{"compound": "the reaction Al(N(CH3)2)(CH3)* → Al(N(CH3)2)* + CH3* on Mo(110)", "method": "rev-vdW-DF2", "remark": "this method missed its lab check", "activation barrier relative to the adsorbed reactant [eV]": 0.54}
{"compound": "reaction Ru(C2H5)Cp(CO)2* → Ru(CH3CH)Cp(CO)2* + H* on Ru(0001) precovered with 3.8 NH per nm²", "system": "cell cross-section 1.59 nm^2", "method": "rev-vdW-DF2", "remark": "this method missed its lab check on clean surfaces' barriers", "activation barrier relative to the adsorbed reactant [eV]": 0.63, "saddle-point energy with respect to the gaseous reactant [eV]": -1.71, "transition-state energy relative to that on the clean surface, both referenced to the gas phase [eV]": 0.82}